{"formula": "Ga2 Hf2 Pt1", "sg": "C2/m, monoclinic", "case": "Y substituting for Hf (YHf) (10-fold site), substitution level 1/12", "xc": "GGA-PBEsol", "ΔE_sub [eV]": -0.1}
{"formula": "Ce1 Cl1 Te1 (100)", "sg": "P4/nmm, tetragonal", "case": "6.6 Å thick", "xc": "PBEsol+D3(BJ)", "remark": "doubtful: it includes the strain energy of another functional's geometry", "E_surf [J/m²]": 0.8}
{"formula": "Cu1 S4 Ti1 Zr1", "sg": "Imma, orthorhombic", "case": "neutral Cu monovacancy (VCu), 28-atom supercell", "xc": "WC", "electronic DOS in a window of about ±0.4 eV centered on the Fermi energy [states/eV per atom]": 0.446}
{"formula": "Cd1 Mg1 O3 Zn1", "sg": "P2/m, monoclinic", "case": "Ga substituting for Zn (GaZn) (site 2 of 2), 12.5% Ga doping", "xc": "r²SCAN", "unit-cell parameter a [Å]": 5.459, "unit cell dimension b [Å]": 3.128, "c lattice constant [Å]": 7.668, "avg. dopant–NN distance (6 neighbors) [Å]": 2.025, "volume change per atom [%]": 0.553}